DFT results

r²SCAN run on CaAuZnGa2 intermetallic in Imm2 finished: unscreened intraband plasma energy = 6.24 eV, lowest bare plasma energy over all polarisations = 5.95 eV, position of the lowest plasmon resonance = 12.47 eV, localized surface plasmon resonance quality factor −ε_1/ε_2 at 633 nm = 0.02, solar absorptance at zero transmittance = 35 %, luminous transmittance T_lum for a 10 nm thin film = 21 %
r²SCAN run on Y6Ru5Ga intermetallic in Immm finished: unscreened intraband plasma energy = 3.83 eV, lowest bare plasma energy over all polarisations = 3.48 eV, position of the lowest plasmon resonance = 11.36 eV, localized surface plasmon resonance quality factor −ε_1/ε_2 at 633 nm = 0.33, solar absorptance at zero transmittance = 40 %, luminous transmittance T_lum for a 10 nm thin film = 37 %
r²SCAN run on ErCoGa in Pnma finished: unscreened intraband plasma energy = 2.46 eV, lowest bare plasma energy over all polarisations = 1.90 eV, position of the lowest plasmon resonance = 14.46 eV, solar absorptance at zero transmittance = 45 %, luminous transmittance T_lum for a 10 nm thin film = 26 %, hyperbolic bandwidth = 0.00 eV
r²SCAN run on Pd4AuSn intermetallic in C2/m finished: unscreened intraband plasma energy = 5.83 eV, lowest bare plasma energy over all polarisations = 5.05 eV, localized surface plasmon resonance quality factor −ε_1/ε_2 at 633 nm = 0.48, solar absorptance at zero transmittance = 35 %, luminous transmittance T_lum for a 10 nm thin film = 29 %, hyperbolic bandwidth = 0.00 eV
r²SCAN run on TiNi5Al2 in I4/mmm finished: unscreened intraband plasma energy = 3.30 eV, lowest bare plasma energy over all polarisations = 2.89 eV, position of the lowest plasmon resonance = 17.38 eV, localized surface plasmon resonance quality factor −ε_1/ε_2 at 633 nm = 0.12, solar absorptance at zero transmittance = 39 %, luminous transmittance T_lum for a 10 nm thin film = 17 %
r²SCAN run on SrPdAu4 intermetallic in F-43m finished: unscreened intraband plasma energy = 4.49 eV, position of the lowest plasmon resonance = 23.02 eV, interband transition threshold = 0.61 eV, localized surface plasmon resonance quality factor −ε_1/ε_2 at 633 nm = 0.79, solar absorptance at zero transmittance = 36 %, luminous transmittance T_lum for a 10 nm thin film = 36 %
r²SCAN run on Sr2Ag4InSn3 in P-4m2 finished: unscreened intraband plasma energy = 5.09 eV, lowest bare plasma energy over all polarisations = 4.48 eV, position of the lowest plasmon resonance = 11.06 eV, localized surface plasmon resonance quality factor −ε_1/ε_2 at 633 nm = 0.95, solar absorptance at zero transmittance = 36 %, luminous transmittance T_lum for a 10 nm thin film = 48 %
r²SCAN run on Sc6MgAl intermetallic in P4/mmm finished: unscreened intraband plasma energy = 2.66 eV, lowest bare plasma energy over all polarisations = 2.25 eV, position of the lowest plasmon resonance = 13.00 eV, localized surface plasmon resonance quality factor −ε_1/ε_2 at 633 nm = 0.46, solar absorptance at zero transmittance = 42 %, luminous transmittance T_lum for a 10 nm thin film = 39 %
r²SCAN run on Fe2IrPd intermetallic in P4/mmm finished: unscreened intraband plasma energy = 4.09 eV, lowest bare plasma energy over all polarisations = 3.25 eV, position of the lowest plasmon resonance = 22.42 eV, solar absorptance at zero transmittance = 36 %, luminous transmittance T_lum for a 10 nm thin film = 9 %, hyperbolic bandwidth = 0.00 eV
r²SCAN run on Sc6P3SeS2 in C2/m finished: unscreened intraband plasma energy = 4.45 eV, lowest bare plasma energy over all polarisations = 3.85 eV, position of the lowest plasmon resonance = 1.56 eV, above-plasmon transparency window width = 0.00 eV, solar absorptance at zero transmittance = 56 %, luminous transmittance T_lum for a 10 nm thin film = 58 %
r²SCAN run on barium zinc gallium silicide (BaZnGa2Si) in Imm2 finished: unscreened intraband plasma energy = 3.66 eV, lowest bare plasma energy over all polarisations = 2.83 eV, position of the lowest plasmon resonance = 12.39 eV, solar absorptance at zero transmittance = 43 %, luminous transmittance T_lum for a 10 nm thin film = 17 %, hyperbolic bandwidth = 0.16 eV
r²SCAN run on Ta2Ru3Ga intermetallic in P4/mmm finished: unscreened intraband plasma energy = 3.80 eV, lowest bare plasma energy over all polarisations = 0.87 eV, position of the lowest plasmon resonance = 17.09 eV, solar absorptance at zero transmittance = 46 %, luminous transmittance T_lum for a 10 nm thin film = 17 %, hyperbolic bandwidth = 0.28 eV
r²SCAN run on CaPd4ZnAl2 intermetallic in R-3m finished: unscreened intraband plasma energy = 5.75 eV, lowest bare plasma energy over all polarisations = 4.70 eV, position of the lowest plasmon resonance = 11.81 eV, localized surface plasmon resonance quality factor −ε_1/ε_2 at 633 nm = 0.59, solar absorptance at zero transmittance = 30 %, luminous transmittance T_lum for a 10 nm thin film = 38 %
r²SCAN+rVV10 run on calcium iridium telluride (Ca6IrTe2) in P-62m finished: unscreened intraband plasma energy = 1.46 eV, lowest bare plasma energy over all polarisations = 0.94 eV, position of the lowest plasmon resonance = 9.44 eV, interband transition threshold = 0.36 eV, solar absorptance at zero transmittance = 57 %, luminous transmittance T_lum for a 10 nm thin film = 47 %
r²SCAN run on NdMg intermetallic in Pm-3m finished: unscreened intraband plasma energy = 3.43 eV, position of the lowest plasmon resonance = 11.04 eV, localized surface plasmon resonance quality factor −ε_1/ε_2 at 633 nm = 0.23, solar absorptance at zero transmittance = 41 %, luminous transmittance T_lum for a 10 nm thin film = 24 %, average interband dielectric loss factor ε″ over the 800–2500 nm band = 29
r²SCAN run on YRu2Al10 in Cmcm finished: unscreened intraband plasma energy = 2.21 eV, lowest bare plasma energy over all polarisations = 2.04 eV, position of the lowest plasmon resonance = 17.14 eV, solar absorptance at zero transmittance = 43 %, luminous transmittance T_lum for a 10 nm thin film = 14 %, hyperbolic bandwidth = 0.00 eV